When a defect pair of O-site N and a missing O atom in monoclinic HfO2 (in the most stable geometry along its diffusion pathway) is calculated with r²SCAN (remark: a rival form or path lies close; not checked against measurements), the lowest principal value of the elastic dipole (positive if it expands the crystal) (charge -1, Fermi level at the valence band top) is -1.5 eV, the middle principal value of the elastic dipole (positive if it expands the crystal) (charge -1, Fermi level at the valence band top) is -0.5 eV and the highest principal value of the elastic dipole (positive if it expands the crystal) (charge -1, Fermi level at the valence band top) is 4.8 eV.

We ran HSE06 on a missing Si atom in 3C-SiC in F-43m (ground-state structure at each charge state q) (remark: the spin is unsure; not checked against measurements) and found that its lowest principal value of the elastic dipole (positive if it expands the crystal) (charge 0) is 3.8 eV, its middle principal value of the elastic dipole (positive if it expands the crystal) (charge 0) is 6.1 eV and its highest principal value of the elastic dipole (positive if it expands the crystal) (charge 0) is 6.1 eV.

When Hf-site Ge in HfZrO4 in Pc (alloy with ordered site occupancies, energetically preferred defect structure taken separately for each charge) is calculated with r²SCAN (remark: not checked against measurements), the lowest principal value of the elastic dipole (positive if it expands the crystal) (charge -2, Fermi level at the valence band top) is 9.1 eV, the middle principal value of the elastic dipole (positive if it expands the crystal) (charge -2, Fermi level at the valence band top) is 12.7 eV and the highest principal value of the elastic dipole (positive if it expands the crystal) (charge -2, Fermi level at the valence band top) is 17.6 eV.

When a defect pair of a monovacancy and a H interstitial in Si (ground-state structure at each charge state q) is calculated with DD-r²SCAN, the lowest principal value of the elastic dipole (positive if it expands the crystal) (charge +1, Fermi level at the valence band top) is -6.7 eV, the middle principal value of the elastic dipole (positive if it expands the crystal) (charge +1, Fermi level at the valence band top) is -6.7 eV and the highest principal value of the elastic dipole (positive if it expands the crystal) (charge +1, Fermi level at the valence band top) is 7.7 eV.

When Mg on Si's site in β-Si3N4 in P63/m (in its lowest form at each charge) is calculated with DD-r²SCAN (remark: the supercell may bias an open shell's anisotropy; not checked against measurements), the lowest principal value of the elastic dipole (positive if it expands the crystal) (charge -1, Fermi level at the valence band top) is 12.6 eV, the middle principal value of the elastic dipole (positive if it expands the crystal) (charge -1, Fermi level at the valence band top) is 16.4 eV and the highest principal value of the elastic dipole (positive if it expands the crystal) (charge -1, Fermi level at the valence band top) is 20.5 eV.

When a defect pair of Ga-site Be and a missing Ga atom in β-Ga2O3 (in the most stable geometry along its diffusion pathway) is calculated with PBEsol (remark: the pair may not be bound; a rival form or path lies close; not checked against measurements), the lowest principal value of the elastic dipole (positive if it expands the crystal) (charge -4, Fermi level at the valence band top) is -5.5 eV, the middle principal value of the elastic dipole (positive if it expands the crystal) (charge -4, Fermi level at the valence band top) is -2.8 eV and the highest principal value of the elastic dipole (positive if it expands the crystal) (charge -4, Fermi level at the valence band top) is 1.0 eV.

When Ga-site Cr in GaN (ground-state structure at each charge state q) is calculated with r²SCAN (remark: not checked against measurements), the lowest principal value of the elastic dipole (positive if it expands the crystal) (charge 0) is -1.1 eV, the middle principal value of the elastic dipole (positive if it expands the crystal) (charge 0) is 0.4 eV and the highest principal value of the elastic dipole (positive if it expands the crystal) (charge 0) is 5.2 eV.

When interstitial O in zinc-blende GaAs in F-43m (in the lowest form on its migration path) is calculated with PBEsol (remark: the same calculation in r2SCAN missed its lab check), the lowest principal value of the elastic dipole (positive if it expands the crystal) (charge 0) is 2.4 eV, the middle principal value of the elastic dipole (positive if it expands the crystal) (charge 0) is 2.5 eV and the highest principal value of the elastic dipole (positive if it expands the crystal) (charge 0) is 11.5 eV.

When Al-site Cd in AlN (ground-state structure at each charge state q) is calculated with HSE06 (remark: not checked against measurements), the lowest principal value of the elastic dipole (positive if it expands the crystal) (charge -1, Fermi level at the valence band top) is 7.9 eV, the middle principal value of the elastic dipole (positive if it expands the crystal) (charge -1, Fermi level at the valence band top) is 17.3 eV and the highest principal value of the elastic dipole (positive if it expands the crystal) (charge -1, Fermi level at the valence band top) is 17.3 eV.

We ran DD-r²SCAN on a missing Hf atom in zircon-type HfSiO4 (ground-state structure at each charge state q) (remark: not checked against measurements) and found that its lowest principal value of the elastic dipole (positive if it expands the crystal) (charge 0) is -3.7 eV, its middle principal value of the elastic dipole (positive if it expands the crystal) (charge 0) is 7.0 eV and its highest principal value of the elastic dipole (positive if it expands the crystal) (charge 0) is 10.0 eV.

When Be-site B in wurtzite BeO in P6_3mc (ground-state structure at each charge state q) is calculated with DD-r²SCAN (remark: not checked against measurements), the lowest principal value of the elastic dipole (positive if it expands the crystal) (charge +1, Fermi level at the valence band top) is -5.6 eV, the middle principal value of the elastic dipole (positive if it expands the crystal) (charge +1, Fermi level at the valence band top) is -5.6 eV and the highest principal value of the elastic dipole (positive if it expands the crystal) (charge +1, Fermi level at the valence band top) is 0.7 eV.

When Al-site Na in sapphire (Al2O3) (ground-state structure at each charge state q) is calculated with r²SCAN (remark: the supercell may bias an open shell's anisotropy; not checked against measurements), the lowest principal value of the elastic dipole (positive if it expands the crystal) (charge 0) is 12.3 eV, the middle principal value of the elastic dipole (positive if it expands the crystal) (charge 0) is 14.1 eV and the highest principal value of the elastic dipole (positive if it expands the crystal) (charge 0) is 15.8 eV.

When a defect pair of O-site C and a F interstitial in α-quartz SiO2 (ground-state structure at each charge state q) is calculated with HSE06 (remark: not checked against measurements), the lowest principal value of the elastic dipole (positive if it expands the crystal) (charge +1, Fermi level at the valence band top) is 0.0 eV, the middle principal value of the elastic dipole (positive if it expands the crystal) (charge +1, Fermi level at the valence band top) is 3.1 eV and the highest principal value of the elastic dipole (positive if it expands the crystal) (charge +1, Fermi level at the valence band top) is 4.7 eV.

We ran RPBE on an O interstitial in alpha-Ti in P6_3/mmc (in the most stable geometry along its diffusion pathway) (remark: the same calculation in PBEsol missed its lab check) and found that its lowest principal value of the elastic dipole (positive if it expands the crystal) is 1.9 eV, its middle principal value of the elastic dipole (positive if it expands the crystal) is 1.9 eV and its highest principal value of the elastic dipole (positive if it expands the crystal) is 3.6 eV.

We ran r²SCAN on W on a lattice site in C in Fd-3m (ground-state structure at each charge state q) and found that its lowest principal value of the elastic dipole (positive if it expands the crystal) (charge +1, Fermi level at the valence band top) is 39.4 eV, its middle principal value of the elastic dipole (positive if it expands the crystal) (charge +1, Fermi level at the valence band top) is 39.4 eV and its highest principal value of the elastic dipole (positive if it expands the crystal) (charge +1, Fermi level at the valence band top) is 50.6 eV.

When a defect pair of a Ga-on-Zn antisite and Zn-site Li in InGaZnO4 in P2/m (cation-ordered structure, lowest-energy configuration for each charge state) is calculated with HSEsol (remark: the supercell may bias an open shell's anisotropy; not checked against measurements), the lowest principal value of the elastic dipole (positive if it expands the crystal) (charge +1, Fermi level at the valence band top) is -5.8 eV, the middle principal value of the elastic dipole (positive if it expands the crystal) (charge +1, Fermi level at the valence band top) is -3.2 eV and the highest principal value of the elastic dipole (positive if it expands the crystal) (charge +1, Fermi level at the valence band top) is 3.6 eV.